## WMoN₂ (space group Pmm2, orthorhombic)
DFT (PBE) results
softest optical mode frequency at q = 0 (negative if unstable): 97.49 1/cm